Simulation summary

With r2SCAN, we obtain for a Ga atom (bonded to 4 O; 2.73 Å from the defect) at interstitial H (charge +1; as a hydroxyl; nearest metals Ga at 2.3 Å, Zn at 2.3 Å, Ga at 2.7 Å, Ga at 3.0 Å and Ga at 3.6 Å) in amorphous Ga-Zn-O with Ga:Zn = 5:1 (remark: not checked against measurements; a learned potential made the glass; without the cell's charged background, about 0.2 eV higher per unit of positive charge; with the core hole its sign may differ) a Ga 1s BE shift (initial state only) vs. mean Ga BE of the defect-free film of 0.02 eV and an initial-state Ga 1s core-level shift (CLS) from the same atom's binding energy in the pristine structure of -0.21 eV.